formula, space group, functional, result
CoS2, Pnnm, DFT-r2SCAN, Co 3d electron count per atom (filled states) 7.7; centroid of the occupied Co 3d PDOS (EF = 0) -2.18 eV; S 3p electron count per atom (filled states) 4.3; centroid of the occupied S 3p PDOS (EF = 0) -5.23 eV
Ag3BiF8, "P2, No. 3", DFT-r2SCAN, Ag 4d electron count per atom (filled states) 9.5; centroid of the occupied Ag 4d PDOS (EF = 0) -2.28 eV; Bi 6s electron count per atom (filled states) 1.8; centroid of the occupied Bi 6s PDOS (EF = 0) -8.01 eV; Bi 6p electron count per atom (filled states) 1.0; centroid of the occupied Bi 6p PDOS (EF = 0) -4.77 eV
Ti4Ni3Rh2, C2/m, DFT-r2SCAN, Ti 3d electron count per atom (filled states) 2.9; centroid of the occupied Ti 3d PDOS (EF = 0) -2.35 eV; Ni 3d electron count per atom (filled states) 8.8; centroid of the occupied Ni 3d PDOS (EF = 0) -2.16 eV; Rh 4d electron count per atom (filled states) 8.3; centroid of the occupied Rh 4d PDOS (EF = 0) -3.47 eV
Pd4PtSb2, P4/mmm, DFT-r2SCAN, Sb 5p electron count per atom (filled states) 3.2; centroid of the occupied Sb 5p PDOS (EF = 0) -4.66 eV
Mg2Pd8Bi, "C2/m, No. 12", DFT-r2SCAN, Pd 4d electron count per atom (filled states) 9.5; centroid of the occupied Pd 4d PDOS (EF = 0) -2.64 eV; Bi 6s electron count per atom (filled states) 1.7; centroid of the occupied Bi 6s PDOS (EF = 0) -11.44 eV; Bi 6p electron count per atom (filled states) 3.1; centroid of the occupied Bi 6p PDOS (EF = 0) -4.34 eV
Hf6CN, P-31c, DFT-r2SCAN, Hf 5d electron count per atom (filled states) 2.9; centroid of the occupied Hf 5d PDOS (EF = 0) -1.77 eV; C 2p electron count per atom (filled states) 3.4; centroid of the occupied C 2p PDOS (EF = 0) -3.26 eV; N 2p electron count per atom (filled states) 4.1; centroid of the occupied N 2p PDOS (EF = 0) -4.95 eV
Rb2Cd3ScF12, R-3m, DFT-r2SCAN, Rb 4p electron count per atom (filled states) 6.0; centroid of the occupied Rb 4p PDOS (EF = 0) -8.06 eV; Cd 4d electron count per atom (filled states) 9.9; centroid of the occupied Cd 4d PDOS (EF = 0) -5.02 eV; Sc 3d electron count per atom (filled states) 1.0; centroid of the occupied Sc 3d PDOS (EF = 0) -2.29 eV
MnNiPdAl, "I-4m2, No. 119", DFT-r2SCAN, Al 3p electron count per atom (filled states) 2.6; centroid of the occupied Al 3p PDOS (EF = 0) -3.82 eV
La2PdZn3, Pmm2, DFT-r2SCAN, Zn 3d electron count per atom (filled states) 9.9; centroid of the occupied Zn 3d PDOS (EF = 0) -7.36 eV
Sr2YMn2AlO7, "Ima2, No. 46", r²SCAN+U, Y 4d electron count per atom (filled states) 1.3; occupied Y 4d band center relative to the valence band maximum -4.21 eV; Mn 3d electron count per atom (filled states) 5.2; occupied Mn 3d band center relative to the valence band maximum -3.19 eV; Al 3p electron count per atom (filled states) 0.7; occupied Al 3p band center relative to the valence band maximum -5.57 eV
C12H10CuN2O6, Cc, r²SCAN+rVV10, N 2p electron count per atom (filled states) 3.6; occupied N 2p band center relative to the valence band maximum -5.08 eV; H 1s electron count per atom (filled states) 0.6; occupied H 1s band center relative to the valence band maximum -6.47 eV; Cu 3d electron count per atom (filled states) 9.3; occupied Cu 3d band center relative to the valence band maximum -2.58 eV
Ba3RhAg, "P2_1/m, No. 11", DFT-r2SCAN, Ba 5p electron count per atom (filled states) 6.0; centroid of the occupied Ba 5p PDOS (EF = 0) -14.38 eV; Rh 4d electron count per atom (filled states) 8.7; centroid of the occupied Rh 4d PDOS (EF = 0) -2.11 eV; Ag 4d electron count per atom (filled states) 9.9; centroid of the occupied Ag 4d PDOS (EF = 0) -4.84 eV
Hf2AsN, "R3m, No. 160", DFT-r2SCAN, Hf 5d electron count per atom (filled states) 2.7; centroid of the occupied Hf 5d PDOS (EF = 0) -3.70 eV; As 4s electron count per atom (filled states) 1.5; centroid of the occupied As 4s PDOS (EF = 0) -11.98 eV; As 4p electron count per atom (filled states) 3.7; centroid of the occupied As 4p PDOS (EF = 0) -3.78 eV
AuAsF6, "F-43m, No. 216", DFT-r2SCAN, Au 5d electron count per atom (filled states) 10; occupied Au 5d band center relative to the valence band maximum -0.33 eV; As 4s electron count per atom (filled states) 0.6; occupied As 4s band center relative to the valence band maximum -10.86 eV; As 4p electron count per atom (filled states) 0.9; occupied As 4p band center relative to the valence band maximum -7.09 eV
Ni9GaSi2, P4/mmm, DFT-r2SCAN, Si 3p electron count per atom (filled states) 3.0; centroid of the occupied Si 3p PDOS (EF = 0) -5.10 eV
V2Ni2Rh, C2/m, DFT-r2SCAN, V 3d electron count per atom (filled states) 3.9; centroid of the occupied V 3d PDOS (EF = 0) -2.20 eV; Ni 3d electron count per atom (filled states) 8.8; centroid of the occupied Ni 3d PDOS (EF = 0) -2.24 eV; Rh 4d electron count per atom (filled states) 8.3; centroid of the occupied Rh 4d PDOS (EF = 0) -3.50 eV
Sn4SbTe3, I4/mmm, r²SCAN+rVV10, Sn 5s electron count per atom (filled states) 1.8; centroid of the occupied Sn 5s PDOS (EF = 0) -6.44 eV; Sn 5p electron count per atom (filled states) 2.1; Sb 5s electron count per atom (filled states) 1.7; centroid of the occupied Sb 5s PDOS (EF = 0) -9.18 eV; Sb 5p electron count per atom (filled states) 3.4
CsYTe4, "P4/nbm, No. 125", r²SCAN+rVV10, Cs 5p electron count per atom (filled states) 6.0; occupied Cs 5p band center relative to the valence band maximum -9.45 eV; Y 4d electron count per atom (filled states) 1.9; Te 5s electron count per atom (filled states) 1.8; occupied Te 5s band center relative to the valence band maximum -11.52 eV; Te 5p electron count per atom (filled states) 4.4
Na4Au2AsP, "Amm2, No. 38", DFT-r2SCAN, P 3p electron count per atom (filled states) 4.4; occupied P 3p band center relative to the valence band maximum -2.11 eV
LaCo2B2, "I4/mmm, No. 139", DFT-r2SCAN, La 5d electron count per atom (filled states) 2.1; centroid of the occupied La 5d PDOS (EF = 0) -2.91 eV; La 4f electron count per atom (filled states) 0.2; centroid of the occupied La 4f PDOS (EF = 0) -2.02 eV; Co 3d electron count per atom (filled states) 7.8; centroid of the occupied Co 3d PDOS (EF = 0) -2.31 eV
YPtSi3, "I4mm, No. 107", DFT-r2SCAN, Y 4d electron count per atom (filled states) 2.1; centroid of the occupied Y 4d PDOS (EF = 0) -3.58 eV; Pt 5d electron count per atom (filled states) 8.9; centroid of the occupied Pt 5d PDOS (EF = 0) -5.26 eV; Si 3p electron count per atom (filled states) 2.8; centroid of the occupied Si 3p PDOS (EF = 0) -4.71 eV
Ti8CoNi3, "P4/mmm, No. 123", DFT-r2SCAN, Ti 3d electron count per atom (filled states) 3.0; centroid of the occupied Ti 3d PDOS (EF = 0) -1.57 eV; Co 3d electron count per atom (filled states) 7.8; centroid of the occupied Co 3d PDOS (EF = 0) -2.39 eV; Ni 3d electron count per atom (filled states) 8.8; centroid of the occupied Ni 3d PDOS (EF = 0) -2.50 eV
C21H16N2, "P-1, No. 2", r²SCAN+rVV10, C 2p electron count per atom (filled states) 2.8; occupied C 2p band center relative to the valence band maximum -5.10 eV; H 1s electron count per atom (filled states) 0.7; occupied H 1s band center relative to the valence band maximum -6.15 eV; N 2p electron count per atom (filled states) 3.7; occupied N 2p band center relative to the valence band maximum -4.61 eV
FeNi, Pmmn, DFT-r2SCAN, Fe 3d electron count per atom (filled states) 6.7; centroid of the occupied Fe 3d PDOS (EF = 0) -3.00 eV; Ni 3d electron count per atom (filled states) 8.8; centroid of the occupied Ni 3d PDOS (EF = 0) -2.30 eV